Calculated properties

trigonal Ba3(SH)4S (P-3m1)
functional: hybrid DFT (HSE06)
calculated VBM–CBM gap: 3.8 eV

Sc5Mg (Cm)
functional: DFT (r2SCAN)
calculated VBM–CBM gap: 0.0 eV